formula; symmetry; case; method; remark; result
Be-doped antipolar orthorhombic Pbca Hf0.5Zr0.5O2 with 3.12% Be on the cation sites and 1.56% charge-compensating O vacancies on the O sites; -; epitaxially strained to the (001) plane of the polar phase at -2% biaxial strain, in its own lowest-energy orientation, single Zr16Hf15BeO63 SQS; LDA; not checked against measurements; ΔE vs. polar Pca21 film -39.3 meV per formula unit
amorphous In-Ga oxide (In:Ga = 3:1); -; "O atom (bonded to 3 In; 3.10 Å from the defect) at an O vacancy holding two H (charge 0; as two H on metals; the missing O was bonded to 3 In and 1 Ga; nearest metals In at 2.1 Å, Ga at 2.2 Å, In at 2.3 Å, In at 2.4 Å and In at 3.3 Å)"; r²SCAN; "not checked against measurements; a learned potential made the glass; with the core hole its sign may differ"; "O 1s binding energy shift without final-state effects, relative to the O average in the defect-free film -0.62 eV; ΔE_B(O 1s, initial state) with respect to the same site in the defect-free cell 0.12 eV"
cerium-doped Hf0.5Zr0.5O2 in the polar Pca2_1 phase, Ce on 12.5% of cation sites; -; (111) epitaxial film, biaxial strain of -2%, alloy modelled by one Hf14Zr14Ce4O64 SQS, spatially uniform switching where the spacer layers turn polar and the polar layers turn into spacers; r²SCAN; not checked against measurements; "polarisation switching barrier 22.7 meV per formula unit; energy difference between the reversed and initial states at fixed dopant positions 5.0 meV per formula unit; spontaneous polarisation along c, taken as half the switched charge 47.2 μC/cm2"
individual Hf atom on the (100) surface of Ni; -; -; RPBE; -; "nearest-neighbour distance to Ni at the saddle point for the most facile hop 2.26 Å; h_TS of the easiest hop (zero at the clean surface's outermost atom) 1.66 Å; Bader charge at the saddle point of the lowest-barrier hop 1.08 e; magnitude of the adatom's Hirshfeld magnetic moment (spin only) at the easiest hop's transition state 0.25 μB"
nickel interstitial in amorphous Nb2O5; -; total cell charge +1, mean over cells of the lowest-energy site; r²SCAN; "this method missed its lab check; a learned potential made the glass; charge or spin leaves the guest in some cells"; minimum interatomic distance to Ni 1.94 Å
HCl(ads) → Cl(ads) + H(ads) on Al/Rh-terminated RhAl(110) with a preadsorbed O coverage of 8.9 nm⁻²; -; in-plane cell area 1.01 nm²; harmonic transition-state theory on RPBE//rev-vdW-DF2; "the saddle has no imaginary mode on a rigid slab; the surface itself rearranges; may include a further rebuilding of the surface; any barrier to entering the layer is left out"; log10 of the probability of reaction per impinging gas molecule at 300 °C, provided the layer does not block it -4.1
gaseous Ir(acac); -; name: (acetylacetonato)iridium; binary-encounter-Bethe (BEB) theory on G0W0 levels//ωB97X-D3(BJ); not checked against measurements; "Maxwellian EII rate coefficient at kT_e = 2 eV 2.6e-15 m³/s; Maxwellian EII rate coefficient at kT_e = 3 eV 1.2e-14 m³/s; Maxwellian EII rate coefficient at kT_e = 5 eV 5.4e-14 m³/s; Maxwellian EII rate coefficient at kT_e = 10 eV 2.1e-13 m³/s"
vacant O site near the interface of amorphous Al2O3 on bixbyite-phase In2O3(001); -; 5.1 Å into the amorphous Al2O3 from interface 2, at a site bonded to 3 Al, Fermi level at the VBM of bixbyite In2O3, against O2 molecules; HISS; "one site in one model; a nearby site is lower; a lower state of another sort isn't counted; the defect moves or rebonds away from this site; a lower structure may be missing; not checked against measurements"; formation energy of the defect with charge q = +2 -2.37 eV
amorphous oxide of In and Zn in the atomic ratio 1:5; -; "O atom (bonded to 1 In and 3 Zn; to 1 In and 4 Zn without the defect; 3.05 Å from the defect) at interstitial H (charge -1; as H on metal; nearest metals Zn at 1.6 Å, Zn at 1.8 Å, Zn at 2.2 Å, Zn at 3.3 Å and Zn at 3.3 Å)"; LAK on r²SCAN geometries; "such values missed their lab check; a learned potential made the glass; usually not the lowest form at this charge; includes a lasting rearrangement of the glass; the sign means little, as η is near 1"; C_Q(¹⁷O) 1.57 MHz
amorphous oxide of In and Zn in the atomic ratio 1:3; -; "O atom (bonded to 2 In and 2 Zn; 3.15 Å from the defect) (the lower in shift of 2 such) at an O vacancy holding one H (charge -1; as H on metal; the missing O was bonded to 2 In and 1 Zn; nearest metals Zn at 1.9 Å, In at 2.1 Å, In at 2.2 Å, Zn at 2.6 Å and Zn at 2.9 Å)"; r²SCAN; "not checked against measurements; a learned potential made the glass; it may ionize in a larger cell; metals trap two of the electrons, and in HSE06 such forms are almost never as stable as charge +1; without the cell's charged background, about 0.2 eV higher per unit of positive charge; with the core hole its sign may differ"; "O 1s binding energy shift without final-state effects, relative to the O average in the defect-free film 0.23 eV; ΔE_B(O 1s, initial state) with respect to the same site in the defect-free cell 0.11 eV"
F adsorbed on clean GaAs(110), coverage 8.9 nm⁻²; -; surface area of 1.35 nm² per cell; r²SCAN+rVV10; "a rebuilt layer, which a real surface needn't reach; this method missed its lab check on level shifts"; ΔE_vac vs. the unmodified surface (referenced to the potential deep in the slab) 1.29 eV
gaseous SiCl2(OMe); -; name: dichloro(methoxo)silicon; binary-encounter-Bethe (BEB) theory on Hartree-Fock orbitals with an ωB97M-V threshold; this method missed its lab check; maximum total electron ionization cross section σ_max 12.7 Å²
gas-phase ligand exchange between TaHCl4 and SiH4 to form TaH2Cl3 and SiH3Cl; -; -; ωB97M-V//ωB97X-D3(BJ); -; "Eckart tunnelling correction κ for the highest-energy TS at 100 °C 1; Eckart tunnelling correction κ for the highest-energy TS at 200 °C 1; Eckart tunnelling correction κ for the highest-energy TS at 300 °C 1; Eckart tunnelling correction κ for the highest-energy TS at 400 °C 1"
near-interface V_O, amorphous Al2O3 on 1L WSe2; -; 4.3 Å from interface 2 in a-Al2O3, coordinated by 3 Al; HSE06+D3(BJ); "one site in one model; includes a wider rearrangement of the stack; the defect moves or rebonds away from this site; not converged with the cell's size; a lower structure may be missing; this method missed its lab check"; effective electron correlation energy, U_eff, of the defect in charge state +1 -1.72 eV
Al7BN8; Cm; interstitial Au, an ordered alloy; G0W0 from r²SCAN + r²SCAN relaxation energies; "a lower state may be missing; spin-orbit coupling matters here, and is left out; less sure for a partly filled d or f shell; the carriers may be the host's own; a charge may not be stable; the host's gap may be too narrow; not converged with the cell's size; not checked against measurements"; (2−/3−) level relative to the valence band maximum 4.92 eV
zircon-type HfSiO4; -; pair made of substitutional N on the O site and substitutional P on the Si site, energetically preferred configuration in each charge state; HSE06; not checked against measurements; "(+/0) level relative to the valence band maximum 1.70 eV; pressure coefficient of ε(+1/0) − E_V -6 meV/GPa; pressure coefficient of the (+1/0) transition level relative to the conduction band, as depth below the CBM 31 meV/GPa"
sublimation La2(C2H12B2N)6(s) → La2(C2H12B2N)6(g) (C2H12B2N has SMILES [BH3-][N+]([BH3-])(C)C); -; molecular crystal, space group Pna21, 4 formula units per primitive cell, hypothetical packing copied from the Y analogue; rev-vdW-DF2; "this method missed its lab check on differences between like compounds; this functional's sublimation energies depend on the pseudopotentials"; "sublimation energy excluding zero-point and thermal contributions 181.8 kJ mol⁻¹; estimated sublimation enthalpy ΔH_sub at 298 K (static ΔE_sub − 2RT) 176.8 kJ mol⁻¹; energy cost of breaking up the lattice into free molecules without geometry relaxation 214.7 kJ mol⁻¹; molecular relaxation energy (gas-phase minimum minus isolated molecule at its crystal geometry) -32.9 kJ mol⁻¹"
protolytic elimination of H2 from SiH2I2 + CH3CH(CH3)OH to form SiHI2OCH(CH3)2 in the gas phase; -; -; transition-state theory with Eckart tunneling on r²SCAN-D4//ωB97X-D3(BJ); the same calculation in ωB97M-V missed its lab check on rates; "log₁₀ of the second-order rate constant (cm³ molecule⁻¹ s⁻¹) in the infinite-pressure limit at 100 °C -28.4; log₁₀ of the second-order rate constant (cm³ molecule⁻¹ s⁻¹) in the infinite-pressure limit at 200 °C -25.8; log₁₀ of the second-order rate constant (cm³ molecule⁻¹ s⁻¹) in the infinite-pressure limit at 300 °C -24.1; log₁₀ of the second-order rate constant (cm³ molecule⁻¹ s⁻¹) in the infinite-pressure limit at 400 °C -22.8"
GeSe in non-crystalline form; -; reaction Ge-Se + HCl → Ge-Cl + H-Se of one molecule with one Ge-Se bond, for the bond with the lowest-energy transition state found; PBE0-D3(BJ) on r²SCAN+rVV10 geometries; "barely checked against measurements; a learned potential made the glass; probably about 0.2 eV too low, to judge by coupled cluster on molecules; the molecule may have easier ways to react; the attacked bond doesn't fully break"; reaction barrier measured from the molecule's most stable state beside the bond 0.91 eV
amorphous InGaZnO4 of low density (4.75 g/cm³); -; mean spectrum of 8 random O atoms, defect-free, quenched sample 7, 1 eV broadening, energy scale calibrated to ZnO's measured peak; r²SCAN with a full core hole; "such values missed their lab check; a learned potential made the glass"; "O K-edge XANES onset energy at σ = 0.25 Mb 531.80 eV; spectral centroid E_c of the oxygen K-edge absorption in the range 528 to 548 eV 538.66 eV; energy position E_max of the only O K-edge XAS maximum 534.9 eV"
amorphous oxide of In and Zn in the atomic ratio 5:1; -; O atom (bonded to 4 In at 2.07 to 2.46 Å), defect-free, melt-quenched sample 7; LAK on r²SCAN geometries; "such values missed their lab check; a learned potential made the glass"; C_Q(¹⁷O) 3.10 MHz
bare C54-TiSi2(001); -; "C atom (bonded to 3 H and C; one of 8 alike) of intact adsorbed Ta(NtBu)(NEt2)3, coverage 0.64 per nm²"; RPBE ΔSCF on r²SCAN+rVV10 geometries; "its lab check passed, but had no case like this; the thin slab distorts; the surface is metastable, as it has a lower form; partly dissociated, with a bond stretched by over 18%; at best metastable, as a reacted form is lower; a bond of the surface opens; the hole is probably overscreened in this small cell; a charge-transfer final state, so the main line may lie higher"; BE(C 1s) relative to the Fermi edge with single-line experimental calibration 285.61 eV
borophosphosilicate glass (BPSG) with 3 B and 2 P atoms per 14 Si atoms (Si28B6P4O75 cell); -; reaction Si-O + HBr → Si-Br + H-O of one molecule with one Si-O bond, one representative site, d(Si–O) = 1.63 Å, ∠Si–O–Si = 141°, attacked Si bound to 4 O, leaving O to 2 Si; transition-state theory on r²SCAN+rVV10; "not checked against measurements; the glass is a bond-switching model; no tunnelling or back reaction"; pre-exponential factor including the ZPE term at 900 °C (log10 of the value in s⁻¹) 11.9
Si-I; -; pair made of C at a substitutional site and In at a substitutional site, charge 0, spin 1/2, about Cs symmetry, nucleus: Si with 4 Si at 2.36 Å, 3.78 Å from the atom with the most spin, mean of 2 alike, the higher in isotropic coupling's size of 2 such; r²SCAN on HSE06 geometries; "the cell is far too small for this state; the isotropic part lacks core polarization"; "isotropic ²⁹Si hyperfine parameter A_iso -5.99 MHz; ²⁹Si anisotropic HFCC A_aniso (A∥ = A_iso + 2A_aniso) -3.07 MHz"